Simulation summary

Within LAK ΔSCF on r²SCAN geometries, an In atom (neighbours O at 2.11, 2.11, 2.15, 2.21 and 2.55 Å; H at 1.79 Å; nearest metal Ga at 3.10 Å; 1.79 Å from the defect) at interstitial H (charge -1; as H on metal; nearest metals In at 1.8 Å, In at 1.8 Å, Ga at 3.0 Å, Ga at 3.1 Å and In at 3.3 Å) in amorphous In-Ga-O with In:Ga = 2:1 (remark: not checked against measurements; a learned potential made the glass; usually not the lowest form at this charge; without the cell's charged background, about 0.2 eV higher per unit of positive charge) is found to have an In 3d core-level shift (CLS) from the mean In binding energy in the pristine film of -0.27 eV.

Within LAK ΔSCF on r²SCAN geometries, an In atom (neighbours O at 2.03, 2.04, 2.05 and 2.10 Å; nearest metal Ga at 3.14 Å; 2.17 Å from the defect) at an O vacancy (charge +2; the missing O was bonded to 3 In; nearest metals In at 2.2 Å, In at 2.3 Å, In at 2.4 Å, Ga at 3.6 Å and Ga at 3.8 Å) in amorphous In-Ga-O with In:Ga = 3:1 (remark: not checked against measurements; a learned potential made the glass; includes a lasting rearrangement of the glass; without the cell's charged background, about 0.2 eV higher per unit of positive charge) is found to have an In 3d core-level shift (CLS) from the mean In binding energy in the pristine film of 0.55 eV.

Within HSE06 ΔSCF on r²SCAN geometries, an In atom (with a share of the trapped electrons; neighbours O at 2.14, 2.18, 2.25 and 2.31 Å; nearest metal Ga at 2.71 Å; 1.82 Å from the defect) at an O vacancy (charge 0; the missing O was bonded to 1 In and 2 Ga; nearest metals Ga at 1.7 Å, In at 1.8 Å, Ga at 2.4 Å, Ga at 3.4 Å and Ga at 3.4 Å) in amorphous In-Ga oxide (In:Ga = 1:2) (remark: not checked against measurements; a learned potential made the glass; it may ionize in a larger cell) is found to have an In 3d core-level shift (CLS) from the mean In binding energy in the pristine film of -1.26 eV.

An In atom (with a share of the trapped electrons; neighbours O at 2.23, 2.25, 2.32 and 2.40 Å; nearest metal Zn at 2.98 Å; 1.75 Å from the defect) at an O vacancy holding one H (charge -1; as H on metal; the missing O was bonded to 2 In and 2 Zn; nearest metals Zn at 1.5 Å, In at 1.7 Å, Zn at 2.1 Å, In at 2.5 Å and In at 3.5 Å) in amorphous 2:1:3 indium-gallium-zinc oxide was studied in r²SCAN ΔSCF (remark: not checked against measurements; a learned potential made the glass; it may ionize in a larger cell; metals trap two of the electrons, and in HSE06 such forms are almost never as stable as charge +1; without the cell's charged background, about 0.2 eV higher per unit of positive charge), where its In 3d core-level shift (CLS) from the mean In binding energy in the pristine film equals -0.52 eV.